compound  symmetry  functional  result
Ca₂ZrTiO₄S₂  I4mm  DFT-LDA  static relative permittivity 17
SnGeSi₂O₈  Cmm2  GGA-PBEsol  hole effective mass (harmonic mean over directions) 1.385 mₑ